Simulation summary

r2SCAN+rVV10 run on 4-layer stack of BN in Ab Ca Ab Ba stacking, registry given bottom first, anions in caps finished: spacing between the facing atomic planes of layers 1 and 2 (from the bottom) = 3.275 Å, spacing between the facing atomic planes of layers 2 and 3 (from the bottom) = 3.265 Å, spacing between the facing atomic planes of layers 3 and 4 (from the bottom) = 3.289 Å